DFT results

Compound  Symmetry  Case  measured  Method  Remark  Effective mass of electrons [m0]
monoclinic WScN₃  C2/m, monoclinic  in the YWN₃ lattice  -  r²SCAN  -  0.46
orthorhombic Lu₂Ba₂O₅  Ima2, orthorhombic  -  -  r²SCAN  -  0.52
In2TaNbO8  P2  -  -  WC  -  1.14
monoclinic BiGaAg₂GeO₆  C2, monoclinic  -  -  r²SCAN  -  1.22
rhombohedral HgNaF₃  R3c, rhombohedral  -  -  vdW-DF3-opt2  -  0.47
orthorhombic Ga₂BaSe₄  Cccm, orthorhombic  (010)-plane biaxial strain: +2.25%  -  LDA  -  0.40
orthorhombic SiSe₂  Ibam, orthorhombic  -1.5% uniaxial deformation along [100]  -  r2SCAN+D3(BJ)  doubtful: it relaxed to a cell whose proportions differ from the given one's by over 8%  0.68
Sc2MnTiO6  R3  -  -  r²SCAN  doubtful  2.44
triclinic AuCdF₅  P1̄, triclinic  (001)-plane biaxial strain: -1.5%  -  r²SCAN  doubtful  5.01
PbCdSe2  P3m1  -  -  LDA  -  0.20
triclinic HgCdMg₄Se₆  P1, triclinic  -  -  r²SCAN  -  0.19
rhombohedral Al₇PAs₂Sb₄  R3m, rhombohedral  -  -  r²SCAN  -  0.18
SrSn3Ti4O12  Amm2  -  -  r²SCAN  doubtful  1.31
tetragonal CuLa₂LiO₂S₂  P4̄m2, tetragonal  -  -  HSE12s  -  0.52
Ga5Al3Sb8  R3m  -  -  PBEsol  doubtful: the gap is so narrow that the bands may be inverted  0.03
orthorhombic GeAsSe  Pnna, orthorhombic  -  -  rev-vdW-DF2  -  0.33
rhombohedral SnGa₂MgO₆  R3, rhombohedral  -  -  PBEsol  -  0.24
monoclinic AlScLu₂O₆  C2/m, monoclinic  under uniaxial strain of +3% in the [010] direction, other dimensions fixed  -  PBEsol  -  0.52
orthorhombic NaB₆C  Amm2, orthorhombic  (001)-plane biaxial strain: +2%  -  HSE06  -  0.35
trigonal CuScP₂Se₆  P3̄1c, trigonal  -  -  rev-vdW-DF2  -  1.56
monoclinic Al₅Ga₃PAs₇  Pm, monoclinic  under uniaxial strain of +1.6% in the [001] direction, other dimensions fixed  -  r²SCAN  doubtful  0.15
MgPtO3  P6322  -  -  r2SCAN+D3(BJ)  doubtful  1.32
monoclinic NbTaK₂O₆  Cm, monoclinic  under uniaxial strain of +2% in the [001] direction, other dimensions fixed  -  r²SCAN  -  0.68
C10H6As4Te4  Fmmm  -  -  r2SCAN+D3(BJ)  -  0.73
monoclinic C₁₆H₆Cl₂N₄  P2₁/c, monoclinic  external pressure of 2 GPa  -  LDA  -  1.55
cubic Kr  Fm3̄m, cubic  external pressure of 8 GPa  Kr (solid, Fm-3m) at ambient pressure: electron mass 0.5 m_e (from Wannier series of methyl iodide impurity, impurity absorption spectra)  LDA  doubtful  0.31
tetragonal AlInCaSe₄  I4̄, tetragonal  -  -  PBEsol  doubtful: it relaxed to a cell whose proportions differ from the given one's by over 8%  0.25
wurtzite BeO  P63mc  -  -  r2SCAN+rVV10  -  0.58
BaRa2Ga3Si3H3  R3  -  -  r²SCAN  -  0.39
monoclinic C₁₈H₁₂  C2/c, monoclinic  external pressure of 0.5 GPa  -  HISS  -  1.09
monoclinic Ir₂SbAsS₂  P2₁, monoclinic  shear strain of +4.5% between the [100] and [010] directions  -  HSE06  -  0.47
tetragonal CaRbCl₃  P4/mbm, tetragonal  -  -  HSE06  -  0.42